[TPSS] Nb₄LiAlC₂ [P-6m2], using the Nb₄ZnAlC₂ cell parameters: density of states N(E) averaged over approximately EF ± 0.2 eV = 0.603 states/eV per atom
[PBEsol] SnPb₃ [Pmmn], using the GePb₃ cell parameters: density of states N(E) averaged over approximately EF ± 0.2 eV = 0.197 states/eV per atom
[PBEsol] Ni2Cu3 [Immm]: density of states N(E) averaged over approximately EF ± 0.2 eV = 1.018 states/eV per atom, maximum site-projected spin moment = 0.066 μB
[rev-vdW-DF2] ZrSnSSe3 [Cm]: density of states N(E) averaged over approximately EF ± 0.2 eV = 0.256 states/eV per atom